First-principles data

When a P_O center (1-fold site) in ScTlMo2O8 (P-3m1, trigonal) (x_P = 4.17%) is calculated with DFT (PBE), the net spin moment of the cell is 1 μB and the largest spin moment on one atom is 0.706 μB.
When a neutral v_Bi center (site 2 of 2) in a sheet of Bi2InSbTe6 (20-atom supercell) is calculated with DFT (PBEsol) (remark: doubtful: the moment doesn't fit the electron count, so bands are partly filled on this k-mesh), the net spin moment of the cell is 0.886 μB and the largest spin moment on one atom is 0.106 μB.
When a Se_Br center (5-fold site) in tetragonal CsAuBr3 perovskite (I4/mmm, tetragonal) (1/18 substitution) is calculated with r²SCAN+rVV10, the net spin moment of the cell is 1 μB and the largest spin moment on one atom is 0.393 μB.
We ran DFT (PBEsol) on N substituting for O in a sheet of CdH2O2 (1 in 14) (remark: doubtful) and found that its net spin moment of the cell is 1 μB.